Simulation summary

* dolomite-type SrSn(BO3)2 (R-3): r²SCAN Δa/a0 in percent at a ΔV/V0 of 1% 0.16, percentage lattice strain Δc/c at 1% volume dilatation 0.67
* BaZnAsF (P4/nmm, No. 129): r²SCAN Δa/a0 in percent at a ΔV/V0 of 1% 0.28, percentage lattice strain Δc/c at 1% volume dilatation 0.44
* Sr-åkermanite (Sr2MgSi2O7) (P-421m): r²SCAN Δa/a0 in percent at a ΔV/V0 of 1% 0.31, percentage lattice strain Δc/c at 1% volume dilatation 0.39
* YNiGa₄ (Cmcm, No. 63): r²SCAN Δa/a0 in percent at a ΔV/V0 of 1% 0.28, axial strain εb (%) at a volume strain of 1% 0.36, percentage lattice strain Δc/c at 1% volume dilatation 0.36